| Formula | Symmetry | System | Theory | Remark | Activation energy of diffusion at a fixed vacancy concentration [eV] |
|---|---|---|---|---|---|
| Ni-Al compound Ni2Al3 | P-3m1 | vacancy-mediated Os diffusion, occupying the Ni lattice site, associated with a missing Ni atom | r²SCAN | this method missed its lab check | 2.78 |